crystal	system	functional	remark	bond dissociation energy (BDE) at 0 K [eV]
gas-phase dissociation Cu(acac)(C2Me2) → Cu(acac) + MeC≡CMe	C2Me2: 2-butyne, acac: acetylacetonato	r²SCAN-D4//ωB97X-D3(BJ)	not checked against measurements	2.03
reaction Pd(CO)3(g) → Pd(CO)2(g) + CO(g)	-	CCSD(T)//ωB97X-D3(BJ)	not checked against measurements	0.66
the gas-phase dissociation RhCp(NCMe) → Rh(NCMe) + Cp	NCMe: acetonitrile	B2GP-PLYP-D3(BJ)//ωB97X-D3(BJ)	not checked against measurements	3.90
gas-phase dissociation SnMe3(O2CH) → SnMe2(O2CH) + CH3	-	CCSD(T)//ωB97X-D3(BJ)	not checked against measurements	3.02
reaction Co(CF3)(CO)3(g) → Co(CO)3(g) + CF3(g)	-	r²SCAN-D4//ωB97X-D3(BJ)	not checked against measurements; the double hybrid and the other functionals disagree; a ground state's spin is unsure	1.98
gas-phase Pt(NH2)(acac) → Pt(NH2) + acac	acac: acetylacetonato	B2GP-PLYP-D3(BJ)//ωB97X-D3(BJ)	not checked against measurements	3.67
gas-phase dissociation BMe2(hfac) → BMe2 + hfac	hfac: hexafluoroacetylacetonato	r²SCAN-D4//ωB97X-D3(BJ)	not checked against measurements	5.41
gas-phase dissociation CrCp(NH2) → CrCp + NH2	-	B2GP-PLYP-D3(BJ)//ωB97X-D3(BJ)	not checked against measurements	3.65
the gas-phase dissociation Sn(MeCp)2 → Sn(MeCp) + MeCp	-	ωB97M-V//ωB97X-D3(BJ)	not checked against measurements	2.67
gas-phase dissociation FeCpEt(CO)2 → FeCpEt(CO) + CO	-	r²SCAN-D4//ωB97X-D3(BJ)	not checked against measurements; a ground state's spin is unsure	1.65
gas-phase dissociation LaH(tBu)2 → LaH(tBu) + tBu	-	PBE0-D3(BJ)//ωB97X-D3(BJ)	not checked against measurements	2.31
gas-phase dissociation YPhCl2 → YCl2 + Ph	-	PBE0-D3(BJ)//ωB97X-D3(BJ)	not checked against measurements	3.32
gas-phase dissociation V(NtBu)I3 → VI3 + NtBu	-	r²SCAN-D4//ωB97X-D3(BJ)	not checked against measurements; the double hybrid and the other functionals disagree	4.30
gas-phase dissociation SnMe3(NiPr2) → SnMe2(NiPr2) + CH3	-	ωB97M-V//ωB97X-D3(BJ)	not checked against measurements	2.85
the gas-phase dissociation Y(NMe2)2(OH) → Y(NMe2)(OH) + NMe2	-	CCSD(T)//ωB97X-D3(BJ)	not checked against measurements	3.57
dissociation of MoO2Cl2(OH2) into MoO2Cl(OH2) and Cl in the gas phase	-	CCSD(T)//ωB97X-D3(BJ)	not checked against measurements; some of this molecule's thresholds have a large triples correction	3.61
gas-phase dissociation YCl2(OSiMe3) → YCl2 + OSiMe3	-	PBE0-D3(BJ)//ωB97X-D3(BJ)	not checked against measurements	5.63
the gas-phase dissociation Ge(OH)(iPr-amd) → Ge(iPr-amd) + OH	iPr-amd: N,N'-diisopropylacetamidinato	r²SCAN-D4//ωB97X-D3(BJ)	not checked against measurements	3.99
gas-phase dissociation Mo(EtCp) → Mo + EtCp	-	CCSD(T)//ωB97X-D3(BJ)	not checked against measurements	2.30
the gas-phase dissociation TeCl(OSiMe3) → Te(OSiMe3) + Cl	-	PBE0-D3(BJ)//ωB97X-D3(BJ)	not checked against measurements	2.74
the gas-phase dissociation WHCl5 → WHCl4 + Cl	-	CCSD(T)//ωB97X-D3(BJ)	not checked against measurements	2.17
gas-phase dissociation BMe3(PMe3) → BMe2(PMe3) + CH3	-	PBE0-D3(BJ)//ωB97X-D3(BJ)	not checked against measurements	3.47
gas-phase dissociation Mo(CO)4(py) → Mo(CO)3(py) + CO	py: pyridine	PBE0-D3(BJ)//ωB97X-D3(BJ)	not checked against measurements	1.64
gas-phase dissociation Ta(OMe)3 → Ta(OMe)2 + OCH3	-	CCSD(T)//ωB97X-D3(BJ)	not checked against measurements; a ground state's spin is unsure	4.86